When the unimolecular gas-phase decomposition of CoF(NH<sub>2</sub>) to CoF + NH<sub>2</sub> is calculated with r²SCAN-D4//ωB97X-D3(BJ) (remark: not checked against measurements; an electronic state is unsure; a ground state's spin is unsure), the BDE at 0 K is 3.59 eV.